S adatom on a bare RuAl(110) slab, coverage 1.00 per nm²
functional: RPBE
shortest bond from adsorbate S to surface Ru: 2.30 Å

MeSH adsorbed on Ru(0001), with a quarter layer of O in hcp hollows (2×2), coverage 0.99 per nm², intact
functional: vdW-DF2
shortest bond from adsorbate S to surface Ru: 2.54 Å

ethanethiol adsorbed on clean RuO2(110), coverage 0.85 per nm², intact
functional: r2SCAN+rVV10
remark: the slab's magnetism is unchecked; the slab's magnetism is probably much exaggerated; at best metastable, as a reacted form is lower in r2SCAN+rVV10
shortest bond from adsorbate S to surface Ru: 2.43 Å
shortest hydrogen bond (S-H···O, from the adsorbate's H to the acceptor): 2.12 Å
largest change in S-H bond length on adsorption: 0.015 Å
largest change in C-H bond length on adsorption: 0.014 Å